Computed values

Compound  Case  Theory  Remark  Transition level above valence band of amorphous In2O3 (+2/+1) [eV]  Transition level above valence band of amorphous In2O3 (+1/0) [eV]
O vacancy decorated with NH near the interface of amorphous HfO2 on amorphous In2O3  6.5 Å into the amorphous In2O3 from interface 1  r²SCAN  one site in one model; a metastable level in HSE06; the glass itself may hold the carrier; the passivant doesn't stay bonded at the defect; the same calculation in HSE06 missed its lab check  0.53  0.63